Computed values

ScGe₂TaO₈ (space group #82), tantalum-site molybdenum, 1 in every 4 substituted
functional: r2SCAN+rVV10
remark: doubtful
calculated widest gap near the Fermi level: 1.449 eV

CsNaTlBi (space group #160)
functional: HSEsol
calculated band gap: 0.53 eV